{"compound": "CaNi₅Zn₇", "space_group": "Imm2", "method": "DFT-r2SCAN", "reflectance at 450 nm [%]": 53, "reflectance at 550 nm [%]": 58, "reflectance at 633 nm [%]": 62, "reflectance at 650 nm [%]": 63}
{"compound": "SrRu₂C₂", "space_group": "Fddd", "method": "DFT-r2SCAN", "reflectance at 450 nm [%]": 47, "reflectance at 550 nm [%]": 47, "reflectance at 633 nm [%]": 48, "reflectance at 650 nm [%]": 48}
{"compound": "Zn₂MnTa₂O₈", "space_group": "C2/c", "method": "r²SCAN+U", "bulk modulus K [GPa]": 146}
{"compound": "SrLaGa₄", "space_group": "Immm", "method": "DFT-r2SCAN", "occupation n_4p per Ga atom": 2.4, "occupied Ga 4p band center relative to the Fermi level [eV]": -2.18}
{"compound": "La₂PtZn₃", "space_group": "Pmm2", "method": "DFT-r2SCAN", "width of the hyperbolic region [eV]": 0.00, "avg. Im ε_inter for λ from 800 to 2500 nm": 53}
{"compound": "NiGaIO₆", "space_group": "P-31c", "method": "DFT-r2SCAN", "electric field gradient Vzz at Ni [×10²¹ V/m²]": -0.52, "asymmetry parameter η of the Ni EFG tensor": 0.00, "absolute value of the nuclear quadrupole coupling constant of nickel [MHz]": 2.04, "highest Ni NQR frequency [MHz]": 1.02, "electric field gradient Vzz at Ga [×10²¹ V/m²]": 2.79, "asymmetry parameter η of the Ga EFG tensor": 0.00}
{"compound": "Y₂Rh₁₂As₇", "space_group": "P-3", "method": "DFT-r2SCAN", "Y 4d contribution to N(EF) in states per eV per Y atom": 0.53, "Rh 4d contribution to N(EF) in states per eV per Rh atom": 0.85, "As 4s contribution to N(EF) in states per eV per As atom": 0.038, "As 4p contribution to N(EF) in states per eV per As atom": 0.28}
{"compound": "LuYS₃", "space_group": "Cmcm", "method": "DFT-HSE06", "computed direct gap Eg^dir [eV]": 2.02, "computed band gap including spin-orbit coupling [eV]": 1.57}
{"compound": "AsSe₆IF₆", "space_group": "P2/c", "method": "r²SCAN+rVV10", "energy above hull (E_hull) [meV atom⁻¹]": 0.0, "cohesive energy (E_coh) [eV atom⁻¹]": 3.06, "density [g/cm3]": 4.26, "spin-orbit-corrected formation energy per atom [eV atom⁻¹]": -1.205}
{"compound": "Li₂Ge₂O₅", "space_group": "Ccc2", "method": "r²SCAN shifted to the HSE06 gap", "direct absorption onset at α = 1 μm⁻¹ [eV]": 5.53, "computed energy difference ΔE (absorption onset minus band gap) [eV]": 0.20, "direct absorption onset at α = 10 μm⁻¹ [eV]": 6.50, "α_direct at λ = 589 nm [per μm]": 0.00, "maximum theoretical PV efficiency for a 0.5-micrometer-thick absorber (direct absorption only) [%]": 0.0}
{"compound": "C₁₈H₂₈CoF₆O₆", "space_group": "P-1", "method": "r²SCAN+rVV10", "μ0M [T]": 0.067}
{"compound": "Ba₁₀TiRu₄O₂₀", "space_group": "Fmm2", "method": "DFT-r2SCAN", "μ0M [T]": 0.18, "spin polarization at EF [%]": -92}
{"compound": "RbLu₂CuSe₃S", "space_group": "Cmcm", "method": "DFT-r2SCAN", "energy separation ΔE to the next valence band [eV]": 0.00}
{"compound": "FePt₆Cu₂", "space_group": "P4₂/mnm", "method": "DFT-r2SCAN", "magnitude of the Fe spin magnetic moment with spin-orbit coupling [μB]": 3.49, "magnitude of the Pt spin magnetic moment with spin-orbit coupling [μB]": 0.20, "net spin magnetic moment including spin–orbit interaction [μB per formula unit]": 4.66}
{"compound": "Y2Fe2C3", "space_group": "C2/m", "method": "DFT-r2SCAN", "single-crystal elastic constant C46 [GPa]": 15.4}
{"compound": "SrMgSi2O6", "space_group": "C2/c", "method": "r²SCAN shifted to the HSE06 gap", "refractive index at 589 nm for light polarized along a": 1.58, "index of refraction for b-polarized light (589 nm)": 1.60, "n(589 nm, E ⊥ ab)": 1.61}
{"compound": "RbInICl", "space_group": "R3m", "method": "r²SCAN+rVV10", "minimum Rb–Cl interatomic distance [Å]": 3.25, "minimum In–Cl interatomic distance [Å]": 3.29, "minimum In–I interatomic distance [Å]": 3.40}
{"compound": "La₄Pd₁₂Ag", "space_group": "Im-3m", "method": "DFT-r2SCAN", "average partial charge on lanthanum by Bader partitioning [e]": 1.56, "average partial charge on palladium by Bader partitioning [e]": -0.50, "average partial charge on silver by Bader partitioning [e]": -0.22}
{"compound": "Mg3Ir5Si2", "space_group": "P4/mbm", "method": "DFT-r2SCAN", "Bader volume averaged over Mg sites [Å^3]": 5.3, "Bader volume averaged over Ir sites [Å^3]": 23.9, "Bader volume averaged over Si sites [Å^3]": 7.3}
{"compound": "SnNS", "space_group": "P2₁/c", "method": "r²SCAN+rVV10", "density [g/cm3]": 3.65}
{"compound": "HfAgZn₂", "space_group": "Cmcm", "method": "DFT-r2SCAN", "DOS(EF) (with SOC) [per eV per atom]": 0.52}
{"compound": "LiCaPuF₈", "space_group": "C2", "method": "DFT-r2SCAN", "μ0M [T]": 0.24}
{"compound": "ordered Ba₂NI₀.₂Cl₀.₈", "space_group": "R-3m", "method": "r²SCAN+rVV10", "volume per atom [A^3/atom]": 28.1}
{"compound": "AuGe13Si17P", "space_group": "Pm", "method": "DFT-r2SCAN", "plasma frequency [eV]": 1.31, "square root of the mean-square Fermi velocity [×10⁵ m/s]": 4.33, "bulk resistivity × electron mean free path [×10⁻¹⁶ Ω m²]": 133, "minimum unscreened plasma frequency [eV]": 0.17, "highest plasma frequency ωp in any direction [eV]": 2.15, "ρ × λ (best axis) [×10⁻¹⁶ Ω m²]": 50.7}